| Crystal | Space group | System | Functional | Remark | Substitutional energy [eV] |
|---|---|---|---|---|---|
| Al2AsSb | P2 | Sn substituting for Al (site 2 of 2), 1 in 12 | PBEsol | - | 1.16 |
| ordered Sn0.5Ge0.25Si0.25 | No. 160 | Sb-for-Sn substitution (SbSn) (next to 1 Si and 3 Sn), 1/14 substitution | PBEsol | doubtful: it includes the strain energy of another functional's geometry | 0.18 |
| Au | I4/mmm | Zn substituting for Au, under +1.6% of biaxial strain in the (001) plane, 1 in 27 | PBEsol | - | -0.49 |
| NbTa2Ge6 | No. 21 | Ti-for-Ta substitution (TiTa), 1/8 substitution | PBE | - | -0.69 |
| GeSc2Te4 | - | Hg-for-Sc substitution in a sheet, substitution level 1/8 | PBE | doubtful: it includes the strain energy of another functional's geometry | 3.08 |
| Co3Ga | P63/mmc | Ge substituting for Ga, 1 in 6 | PBEsol | - | 0.01 |
| ordered W0.75Mo0.25S2 | No. 187 | P-for-S substitution (PS) (site 2 of 4), 1/24 substitution | rVV10 | - | 1.80 |
| C | No. 69 | substitutional N atom (NC), 1/64 substitution | r²SCAN+rVV10 | doubtful: the cells may differ in a second way, such as a distortion that only some of them made, so their differences needn't come from the stated change | 0.62 |
| NbTiSi2 | No. 71 | Ta-for-Nb substitution (TaNb), 1/8 substitution | PBE | - | 0.23 |
| Se | No. 152 | substitutional Bi atom (BiSe), 1/27 substitution | r²SCAN+D3(BJ) | doubtful: it includes the strain energy of another functional's geometry | 0.05 |
| Ge11Si3 | No. 1 | Sb-for-Ge substitution (SbGe) (site 6 of 11), 1/22 substitution | WC | doubtful: it includes the strain energy of another functional's geometry | 0.80 |
| wurtzite AlN | P63mc | Zn substituting for Al, 1 in 24 | vdW-DF-cx | doubtful: it includes the strain energy of another functional's geometry | 4.36 |
| MoSSe | No. 160 | P-for-S substitution (PS), -3% biaxial strain in the (0001) plane (indexed on the ordered cell), 1 in 12 | PBE+D3(BJ) | - | 1.82 |
| AuMg5 | No. 155 | Pt-for-Au substitution (PtAu), 1/4 substitution | PET-OMAD-S (machine-learned potential) | - | -0.45 |
| GaInN2 | P3m1 | Si substituting for In, 1 in 9 | MACE-MPA-0 (machine-learned potential) | - | -2.81 |
| zinc-blende CdTe | - | Cl-for-Te substitution (ClTe), 1/16 substitution | LDA | - | -0.08 |